DFT results

According to DD-PBE0 on HSE06 geometries, Al on In's site next to Mo on In's site in bixbyite In2O3 in Ia-3 (charge +2, spin 1/2, on the In site with 6 O at a mean 2.18 Å and the In site with 6 O at a mean 2.19 Å, about C1 symmetry, nucleus: In with 6 O at 2.11 to 2.27 Å, 3.34 Å from the atom with the most spin) has a C_Q(¹¹⁵In) of 136 MHz and an integrated spin magnetization in the atom's Voronoi volume of 0.010 electrons. At the r2SCAN on HSE06 geometries level, the F(O)–In(Hf) complex in monoclinic HfO2 in P2_1/c, #14 (charge -1, spin 1/2, on the O site with 3 Hf at a mean 2.08 Å, about C1 symmetry, nucleus: In with 6 O at 2.16 to 2.41 Å and 1 F at 2.28 Å, part of the defect and with the most spin) (remark: this charge is never the stable one; the sign means little, as η is near 1) shows a C_Q(¹¹⁵In) of -95.9 MHz. According to r2SCAN on HSE06 geometries, a Tc-for-Ga substitution in InGaZnO4 in P2/m, #10 (Ga and Zn ordered in rows, charge 0, spin 2, about Cs symmetry, nucleus: In with 6 O at 2.15 to 2.29 Å, 3.77 Å from the atom with the most spin) has a C_Q(¹¹⁵In) of 214 MHz and an integrated spin magnetization in the atom's Voronoi volume of 0.003 electrons. According to DD-PBE0 on HSE06 geometries, the In(Ga)–V(Ga) complex in β-Ga2O3 in C2/m, #12 (charge -1, spin 1, on the Ga site with 4 O at a mean 1.84 Å and the Ga site with 6 O at a mean 2.00 Å, about Cs symmetry, nucleus: In with 6 O at 2.08 to 2.23 Å, part of the defect, 3.51 Å from the atom with the most spin) has a C_Q(¹¹⁵In) of 135 MHz and an integrated spin magnetization in the atom's Voronoi volume of 0.000 electrons.